Compound  Symmetry  Case  Functional  Remark  Result
Sr3Co(CN)3  P63/m  S on N's site  HSE06  -  E(-/2-) - E_VBM 1.25 eV; E_CBM - E(-/2-) 0.44 eV
CaB2O(OH)6·2H2O  P-1, No. 2  (100) slab, half a layer of H termination above O, H, half a layer of H and H  r2SCAN+rVV10  -  calculated surface gap 5.48 eV
Rb2Li14Pb3O14  Immm, No. 71  Al dopant on a Pb site (AlPb), Wyckoff 2c, x = 0.5, y = 0.5, z = 0, in the chemical potential limit that most favors the defect  r2SCAN with HSE06 band edges  -  formation energy with the Fermi level at midgap 1.55 eV
Ba2LaTi3O9  Cmmm, No. 65  -  r2SCAN+U  -  magnetization 0.062 T; spin polarization P at the Fermi energy 95 %
LiBaSb  P6_3/mmc, No. 194  (10-10) slab, half a layer of Ba termination above LiSb, from the bulk band edges  r2SCAN+rVV10  -  electron affinity χ 1.90 eV
ordered InAs0.5P0.5  P-4m2, No. 115  As on the In site (AsIn)  r2SCAN+rVV10 with HSE06 band edges  further charges may be stable  zero-phonon line energy E_ZPL for capture of an electron by the defect with charge +2 0.56 eV; structural relaxation energy after a defect of charge +2 captures an electron 0.21 eV; mean phonon energy ħω for electron capture at q = +2 28 meV; lower limit of the Huang-Rhys parameter for electron capture at q = +2 7.5; classical barrier for nonradiative electron capture in the +2 charge state 0.15 eV; emission peak energy for radiative electron capture in charge state +2 0.35 eV
Zr5Pb3Se  P6_3/mcm, No. 193  (11-22) slab, Pb termination above 2 Zr  r2SCAN  -  outward relaxation of surface Pb atoms relative to the slab center 0.01 Å
AgGa3As2Se2  P-4m2, No. 115  C dopant on an As site (CAs), at the defect's most favorable μ limit  r2SCAN with HSE06 band edges  -  formation energy with the Fermi level at midgap 2.03 eV
A15 Ti3Ir  Pm-3n, No. 223  (100) slab, half a layer of Ti2Ir termination above Ti  r2SCAN  -  on-site magnetic moment μ of the outermost Ti atoms 0.07 μB
D011 nickel trialuminide  -  neutral Al vacancy defect (VAl), 4c site (0.49, 0.25, 0.92), under Al-rich conditions  r2SCAN  -  formation energy before relaxation 1.88 eV; Δμ_tot 0.0 μB
zinc-blende indium phosphide  F-43m, No. 216  Si-H pair (Si_In–H_i)  HSE06  -  metastable E(2+/+) - E_VBM 1.15 eV; metastable E_CBM - E(2+/+) 0.20 eV; metastable E(+/0) - E_VBM 0.39 eV; metastable E_CBM - E(+/0) 0.97 eV
Sc2Te  Pnma, No. 62  dilute Cu solute  r2SCAN  it replaces Te  solution enthalpy at the solid solubility limit 0.14 eV; ΔV -6.0 Å³ per solute atom